DFT results

Calculations on an extra Mo atom in amorphous Na2Si2O5 (charge +2, mean over cells' lowest sites) with DFT (r2SCAN) (remark: a learned potential made the glass) yield an electrons lost by Mo according to Bader charge analysis of 1.40 e and a total spin magnetic moment of 4 Bohr magnetons.

Calculations on a Mo atom (in Cl2MoO; bonded to O and 2 Cl, and to 2 Ir of the surface) of the adsorbed product of the step MoO2Cl2 → MoOCl2* + O* on clean Ir(111) (at a coverage of 0.98/nm²) with r2SCAN on r2SCAN+rVV10 geometries (remark: the product may have lower forms) yield a ground-state partial charge on Mo from Bader analysis of 1.79 e, a q_Bader(Mo) with the core hole (hole charge included) of 1.33 e and an adsorbate's uptake of Bader electrons in response to core ionisation (overstates the charge transfer) of 1.25.

With r2SCAN on r2SCAN+rVV10 geometries, we obtain for a Mo atom (bonded to O and 4 Cl, and to Si and Co of the surface) of intact adsorbed MoOCl4 on clean Si-Co-Si trilayer-terminated CoSi2(111) (at a coverage of 0.91/nm²) (remark: partly dissociated, with a bond stretched by over 18%; at best metastable, as a reacted form is lower) a ground-state partial charge on Mo from Bader analysis of 1.57 e, a q_Bader(Mo) with the core hole (hole charge included) of 1.20 e, a local spin moment ms(Mo) in the ground state of 1.69 Bohr magnetons, a spin moment on the molybdenum atom in the core-hole final state of 1.50 Bohr magnetons and an adsorbate's uptake of Bader electrons in response to core ionisation (overstates the charge transfer) of 1.20.

Calculations on a Mo atom (bonded to 6 F, and to 2 O of the surface) of intact adsorbed MoF6 on hydroxylated m-HfO2(-111) with 2.3 terminal OH, 2.3 bridging OH and 2.3 H2O per nm² (at a coverage of 0.76/nm²) with r2SCAN on r2SCAN+rVV10 geometries (remark: a bond of the surface opens; less sure, as electrons probably drifted into a level that the hole pulls down) yield a q_Bader(Mo) with the core hole (hole charge included) of 2.70 e and an adsorbate's uptake of Bader electrons in response to core ionisation (overstates the charge transfer) of 0.82.